Calculated properties

Task: estimate the HSE12s result for a (001) slab of Sc3BiTe2 in No. 71 (6.2 Å thick layer).
Answer: calculated band gap 0.00 eV

Task: estimate the DFT (r2SCAN) result for LaYbSe2S in Cmc21.
Answer: bulk modulus 69 GPa

Task: estimate the DFT (r2SCAN) result for Co8C3N in No. 12.
Answer: density of states within about 0.4 eV of the Fermi level 0.953 states/eV per atom and energy of mixing from Co2N and Co2C in the Pnnm structure -6.752 meV/atom

Task: estimate the HLE16 result for AlGa7C6 in No. 6.
Answer: onset of strong absorption (10 per μm) 2.617 eV, reflectance at 589 nm 31.17 %, refractive index at 589 nm 3.521, extinction coefficient at 589 nm 0.156, refractive index at 193 nm 2.540 and extinction coefficient at 193 nm 2.097

Task: estimate the MS0 result for the (110) surface of Sc2GaTe in Cmcm (8.0 Å film).
Answer: work function 3.08 eV

Task: estimate the PET-OMAD-S (machine-learned potential) result for a 2D form of GeSSe in No. 25 (1L) (remark: doubtful: it includes the strain energy of another functional's geometry).
Answer: energy of formation -0.22 eV per atom

Q: What does SevenNet-0 (machine-learned potential) give for Ca2HfBiO6 in C2/m?
A: The volume is 14.2 Å³ per atom.

Task: estimate the DFT (r2SCAN) result for Cs substituting for K in KNaCd2Sb2 in P-3m1 (1 in 4).
Answer: calculated widest gap near the Fermi level 0.285 eV and calculated gap between filled and empty levels 0.285 eV